DFT results

1. dissociation of gaseous TaO(NH<sub>2</sub>)<sub>2</sub>⁺ into Ta(NH<sub>2</sub>)<sub>2</sub> and O⁺: ωB97M-V//ωB97X-D3(BJ) (remark: not checked against measurements) reaction energy for dissociation at 0 K 14.75 eV
2. gas-phase dissociation AlMe2(OiPr)⁻ → AlMe(OiPr)⁻ + CH3: ωB97M-V//ωB97X-D3(BJ) (remark: not checked against measurements; the ion is at best metastable) reaction energy for dissociation at 0 K 2.26 eV